Calculated properties

TaWCrAsP2 (Cm, no. 8) (fixed TaWMoAsP2 cell) was studied in LDA, where its theoretical band gap equals 0.00 eV.
Hg4SnSe4Te (R3m) was studied in LDA, where its theoretical band gap equals 0.00 eV.
Within PBEsol, Mn3NiN (P4/mmm, no. 123) (uniaxial strain ε = +0.5% along [110]) is found to have a lattice constant a of 3.697 Å, a lattice constant c of 3.725 Å, a density of 7.748 g/cm³, a mean distance to the nearest neighbour of 2.003 Å, a shortest distance from N to its first shell of neighbours of 1.848 Å and a longest distance from N to its first shell of neighbours of 1.862 Å.
SiCO4 (P2, no. 3) (-1.2% (010) biaxial strain) was studied in HSE06@PBE, where its theoretical smallest direct gap equals 8.768 eV.
Within PBE, Ce2RuAlO6 (P4/mmm, no. 123) is found to have a theoretical band gap of 0.00 eV.
Ta5Ge3 (I4/mcm, no. 140) (+1% (001) biaxial strain) was studied in PET-OMAD-S (machine-learned potential), where its energy relative to the unstrained cell equals 3.362 meV/atom and its mean in-plane stress, positive in tension equals 3.261 GPa.
Within r2SCAN+rVV10, Ba2TaSnO6 (P4/mmm, no. 123) (under an applied pressure of 2.5 GPa) is found to have a density of states within about 0.2 eV of the Fermi level of 0.098 states/eV per atom.
A nanosheet of ordered VCl1.5Br1.5 was studied in PBE (remark: doubtful), where its work function equals 5.79 eV.
Within r²SCAN, ordered Sn0.5Si0.5O2 (Imm2, no. 44) is found to have a volume of 21.2 Å³ per atom.
Within MACE-MPA-0 (machine-learned potential), Zn2HfGeO6 (R3, no. 146) (remark: without LO-TO splitting) is found to have a highest zone-center phonon of 709 cm⁻¹.
Within PW91, PtNiGeSi (Pmn2_1, no. 31) is found to have a theoretical band gap of 0.00 eV.
Within PBEsol, LuCoMnSi2 (I-4m2, no. 119) is found to have a formation energy of -0.74 eV per atom.